Simulation summary

Within GGA-PBEsol, Ba4O3 [P-43m] (remark: doubtful: the gap is so narrow that the bands may be inverted) is found to have a directionally averaged hole effective mass (harmonic mean) of 0.495 mₑ.
Within HSE12s, RuTi3 [Fm-3m] is found to have a calculated electronic band gap of 0.00 eV.